Crystal	Symmetry	System	Functional	Theoretical band gap [eV]	observed
SiGe$_2$N$_4$	P2$_1$/m, No. 11	(010) plane strained biaxially by +2%	PBEsol	2.44	-
ordered CdS$_{0.5}$Se$_{0.5}$	R3m, No. 160	+1.5% biaxial strain in (0001), no Poisson relaxation	vdW-DF	0.51	-
TaNb2P3	C2/m	-	r2SCAN+rVV10	0.00	-
NbV$_2$Si$_6$	C222, No. 21	at 2 GPa	LDA	0.00	-
Mg$_2$CdZn$_2$Te$_5$	Imm2, No. 44	(010) plane strained biaxially by +1.5%	SCAN	1.57	-
BaTiO3	Pm-3m	on the lattice of PbTiO3	HSEsol	3.17	unstrained BaTiO3 (Pm-3m): band gap 3.41 eV (thermal gap from high-temperature equilibrium conductivity (above 600 C), conductivity minimum vs PO2)
BaPbPBr	Pmm2	-	WC	0.15	-
Zn$_2$SnGeO$_6$	R3, No. 146	-	optB88-vdW	1.64	-